Computed values

Calculations on MnCrN2 in P4/mmm, #123 with DFT (r2SCAN) yield a density ρ of 6.19 g/cc, an energy relative to competing phases of 1 meV atom⁻¹, a cohesive energy (E_coh) of 4.80 eV/atom and a N(E_F) of 0.16 per eV per atom.

With DFT (r2SCAN), we obtain for SrZrO3 in R-3, #148 an E_form of -3.52 eV/atom. Measurements on SrZrO3 (Pnma) find a formation enthalpy of -1767.3 kJ/mol (298 K).

Calculations on TlSrVO4 in P212121 with the study of doping limits (r2SCAN, against HSE06's band edges) yield an E_CBM − E_pin for n-type doping of 1.21 eV and a lowest Fermi level attainable by p-type doping, referenced to the VBM of 1.15 eV.

Calculations on Al2Ti7O15 in C2/m, #12 with DFT (r2SCAN) yield an incompressibility of 215 GPa.

Calculations on HfFeSi in Pnma (no spin) with DFT (r2SCAN) yield an E_form of -0.64 eV/atom.

Calculations on the MgB2C2 (001) surface in Cmce, #64 (slab: large) with the study of adsorption in HSE06+D4 (starting from r2SCAN's structures) yield an energy of adsorption of hydrogen from D4-corrected HSE06 of -1.43 eV.

Calculations on LaAsP4 in P2_1/m, #11 with hybrid DFT (HSE06) yield a calculated band-gap energy of 0.64 eV.

With DFT (r2SCAN), we obtain for Sc3AsSe2 in Immm a cell volume per atom of 20.5 Å³ per atom.

With GW (G0W0 from r2SCAN), we obtain for AuGe16F31 in P1, #1 (start: r²SCAN) a calculated band-gap energy of 4.42 eV.

Calculations on the Sc2Fe2RuAl (010) surface in Cmcm, #63 with DFT (r2SCAN) yield an E_surf of 2.06 J/m^2.

Calculations on Sc2ZrS4 in I4/mmm, #139 with DFT (r2SCAN) yield a density ρ of 3.75 g/cc, an energy relative to competing phases of 53 meV atom⁻¹, a cohesive energy (E_coh) of 5.70 eV/atom and a N(E_F) of 0.40 per eV per atom.

Calculations on RbHf6Ti9C12O6 in P-31m with DFT (r2SCAN) yield a shear modulus G of 61 GPa and a Young's modulus E of 154 GPa.